## reaction Rh(EtCp)(chd)* → Rh(EtCp)* + chd* on Rh(211) precovered with 7.9 O per nm², 1.78 nm² cell, chd: 1,3-cyclohexadiene
harmonic transition-state theory on r2SCAN+rVV10//rev-vdW-DF2 results
remark: the same calculation in rev-vdW-DF2 missed its lab check on clean surfaces' barriers; the layer rearranges into a higher form than its reference, and a lower one may exist; the slab's lower magnetic state isn't used; may be too fast, as any rise to the separated fragments isn't counted
log10 of the unblocked reaction probability per gas-surface encounter at 300 °C (no blocking by the layer): 0.0

## C interstitial near the SiO2/4H-SiC(1-100) interface, 1.0 Å into the amorphous SiO2 from interface 2, bonded to 1 C + 1 O at charge +2, bonded to 1 C + 1 O + 1 Si at charge -2
HISS results
remark: one site in one model; shallow levels aren't counted; includes a wider rearrangement of the stack; the defect moves or rebonds away from this site
favored charge state with the Fermi energy at the 4H-SiC VBM: 2 e
lowest-formation-energy charge state at the 4H-SiC conduction band minimum: 0.00 e

## amorphous In-Ga-Zn oxide (In:Ga:Zn = 5:1:3), In atom (bonded to 6 O at 2.11 to 2.51 Å), defect-free, quenched sample 6
HSE06 on r2SCAN geometries results
remark: such values missed their lab check, which had only other elements; a learned potential made the glass; the sign means little, as η is near 1
¹¹⁵In quadrupole coupling C_Q (eQV_zz/h): 208 MHz

## amorphous InGaZnO_x (In/Ga/Zn molar ratio 1/4/1), Ga atom (bonded to 4 O at 1.82 to 1.86 Å) (the 3rd highest in coupling of 3 such), melt-quench model no. 5, without defects
r2SCAN results
remark: such values missed their lab check; a learned potential made the glass
C_Q (e²qQ/h) of ⁷¹Ga: 11.1 MHz
quadrupolar asymmetry parameter ηQ: 0.69